First-principles data

RPBE + a Boltzmann size-effect model predicts that orthorhombic Cu2 Lu1 (#74) (orientation-averaged, single crystal, diffuse surface scattering (p = 0)) (remark: not checked against measurements; its bulk resistivity comes from a calculation that missed its lab check) has a resistivity of a 5 nm wide square wire at 295 K of 46.7 μΩ·cm, a resistivity of a 10 nm wide square wire at 295 K of 32.2 μΩ·cm, a resistivity of a 20 nm wide square wire at 295 K of 24.9 μΩ·cm and a resistivity of a 50 nm wide square wire at 295 K of 20.6 μΩ·cm.